Computed values

Formula  Space group  System  Functional  Remark  Result  experiment
Ir4SnP11  Pmm2  near configuration  HSE06  doubtful: it includes the strain energy of another functional's geometry  interaction energy of the pair (negative for attraction) 0.034 eV  -
Pd5AuAl6  P2/m  substitutional Ag on the Pd site (site 2 of 3), site fraction 1/20  r²SCAN  -  substitution energy 1.74 eV  -
SrGe  -  (001) film, about 10 Å thick, with Y for the outermost Sr  PBEsol  -  work function 3.33 eV  -
YZnAsO  R-3m  (11-20) surface, 5.9 Å film  r²SCAN  -  ionization potential 4.33 eV  -
ZnMoF6  C2/m  two-dimensional (2D) nanosheet, 1L nanosheet  r2SCAN+rVV10  -  formation energy -2.56 eV/atom  -
KNi2TeSe  Cmcm  -  LDA  -  density of states within about 0.4 eV of the Fermi level 0.922 states/eV per atom  -
Al3Sb2As  Cmcm  -  MACE-MPA-0 (machine-learned potential)  -  transverse speed of sound in a polycrystal 1.981 km/s; elastic Debye temperature 237.5 K  -
Au7Zn  Fm-3m  substitutional Ag on the Zn site, site fraction 1/4  PBEsol  -  density of states within about 0.4 eV of the Fermi level 0.304 states/eV per atom  -
RbKZn2P2  P-3m1  (11-20) surface plane, film 10.1 angstroms in thickness  SCAN+rVV10  -  ionization potential 3.86 eV  -
Ga4BAs3Sb2  Cm  substitutional Ge on the Sb site (next to 2 B and 2 Ga), site fraction 1/10  PBEsol  -  computed widest gap near the Fermi level 0.236 eV; computed gap between filled and empty levels 0.000 eV  -
Ca3N2  R-3c  (10-10) surface, 3.5 Å film  r²SCAN  -  computed smallest direct gap 0.622 eV  bulk Ca3N2 (α, anti-bixbyite, Ia-3): band gap 1.55 eV
Ti2CrSi2  P4/mbm  -  SevenNet-0 (machine-learned potential)  -  volume 14.2 Å³/atom  -